Simulation summary

crystal, space group, system, functional, remark, result
"restructured amorphous InGaZnO4 bearing OH groups, of which 3.4 per nm² have been replaced with chlorine", -, "reaction OH(surface) + HCl(g) → Cl(surface) + H2O(g), 1.16 nm² surface cell", RPBE//r2SCAN+rVV10, "not checked against measurements; a rebuilt layer, which a real surface needn't reach; one patch of a glass that a learned potential made", mean reaction energy (from zero up to this coverage) -0.65 eV; mean reaction energy (from 1.7 per nm² up to this coverage) -0.53 eV
cubic NbC, Fm-3m, "W diffusing by the vacancy mechanism, substitutional on the Nb site, paired with V_Nb", PBEsol on r2SCAN geometries, not checked against measurements; the ideal crystal is unstable in this method; activation energies built on it missed their lab check, migration barrier (in all three dimensions) 5.03 eV; top of the highest hop in which the guest moves (above the lowest guest-vacancy pair) 4.95 eV
Mo(110) with half a monolayer of O adsorbed at three-fold hollows in a (2×1) pattern, -, "C atom (bonded to 2 H, O and C) of intact adsorbed BuOH, adsorption density 0.89 nm⁻²", r2SCAN+rVV10, -, bond length C-H 1.09 Å; bond length C-O 1.48 Å; bond length C-C 1.51 Å; height above the adsorbate-free surface's top heavy atom 2.1 Å
rearranged form of amorphous SiO2 with OH, -, "recoil ejection of O from the surface, kick along the outward normal to the O atom, which has 2 O-Si bonds to the surface and lies 1.59 Å below the highest atom, 1.45 nm² cell at 0 K, one trajectory after a recoil of 12.58 eV", r2SCAN molecular dynamics, a learned potential made the glass, gain in potential energy (at 4.5 fs) 2.10 eV; gain in potential energy (at 9.73 fs) 5.67 eV; gain in potential energy (at 15.32 fs) 7.82 eV; gain in potential energy (at 23.79 fs) 8.91 eV; gain in potential energy (at 32.79 fs) 9.71 eV; gain in potential energy (at 44.79 fs) 10.20 eV
the reaction SiFN(CH3)2* → SiN(CH3)2* + F* on Si-terminated tetragonal MoSi2(112), -, -, rev-vdW-DF2, this method missed its lab check; the surface itself rearranges, activation barrier from the adsorbed reactant 0.97 eV
the gas-phase reaction Ti(NH2)(OMe)3 → Ti(NH2)(OMe)2 + OMe, -, -, a collision-limit estimate on CCSD(T)//PBE0-D3(BJ), not checked against measurements, log10 of an upper bound on the high-pressure rate constant in s⁻¹ (200 °C) -25.5; log10 of an upper bound on the high-pressure rate constant in s⁻¹ (300 °C) -17.7; log10 of an upper bound on the high-pressure rate constant in s⁻¹ (400 °C) -12.3
zinc-blende ZnTe, -, "point defect Ti_Zn, atoms exchanged with reservoirs of the pure elements", r2SCAN+rVV10 with HSE06 band edges, not checked against measurements, formation energy with Fermi level in mid gap 0.41 eV; most stable charge with Fermi level in mid gap 0.00 e
nitrogen at the coincidence-lattice interface of rhodium (111) with the titanium-terminated (111) face of TiN, -, "1 solute per 1.00 nm², 16:13 surface unit cell match, twist angle 13.9°, TiN strain -0.4% and -0.4%", RPBE, "the same calculation in r2SCAN missed its lab check; an idealized interface, with no sites tried inside the TiN; the conductor would break within itself first", Rice-Wang change in the work of separation per solute atom (negative if embrittling) (solute on the TiN fracture surface) -2.34 eV